{"compound": "NbW2MoSe8", "space_group": "Pmm2", "system": "-1.2% uniaxial strain along [001]", "method": "LDA", "remark": "doubtful: the average over energy may be far from the value at the Fermi level itself, and can even change the other way", "average DOS within approximately ±0.4 eV of the Fermi level [states/eV per atom]": 0.270}
{"compound": "CrN", "space_group": "P63mc", "method": "r²SCAN", "average DOS within approximately ±0.4 eV of the Fermi level [states/eV per atom]": 0.596}
{"compound": "TaNb6C7", "space_group": "P-6m2, hexagonal", "method": "GGA-PBE", "average DOS within approximately ±0.4 eV of the Fermi level [states/eV per atom]": 0.760}
{"compound": "Ti8Mo4CN3", "space_group": "P-3m1, trigonal", "system": "fixed Zr8Mo4CN3 cell", "method": "r²SCAN+D3(BJ)-ATM+SOC", "average DOS within approximately ±0.4 eV of the Fermi level [states/eV per atom]": 1.104}
{"compound": "Ge8Si7C", "space_group": "Cm, monoclinic", "method": "LDA", "average DOS within approximately ±0.4 eV of the Fermi level [states/eV per atom]": 0.080}
{"compound": "ZrPt3Se8", "space_group": "P2/m, monoclinic", "system": "+1.6% equibiaxial strain in (001)", "method": "PBE+D3(BJ)", "average DOS within approximately ±0.4 eV of the Fermi level [states/eV per atom]": 0.276, "strain energy [meV per atom]": 4.439, "average in-plane stress (tensile positive) [GPa]": 2.020}
{"compound": "GeSi8C3", "space_group": "Cm", "system": "+2% uniaxial strain along [001]", "method": "GFN1-xTB (tight binding)", "average DOS within approximately ±0.4 eV of the Fermi level [states/eV per atom]": 0.167, "strain energy [meV per atom]": 3.206, "uniaxial stress (+ tensile, − compressive) [GPa]": 2.956}
{"compound": "SnWO5", "space_group": "Pmma", "system": "-2.4% biaxial strain in the (001) plane, other dimensions held", "method": "GGA-PBE", "average DOS within approximately ±0.4 eV of the Fermi level [states/eV per atom]": 0.151}